bilayer with PtSTe on top of PtSe₂ by r2SCAN+rVV10 with HSE06 band edges (remark: this method failed a lab check: barrier for holes) → valence band offset ΔEv (positive if lower in PtSTe) -0.655 eV
bilayer with PtSeS on top of WS₂ by r2SCAN+rVV10 with HSE06 band edges (remark: this method failed a lab check: barrier for holes) → valence band offset ΔEv (positive if lower in PtSeS) 0.838 eV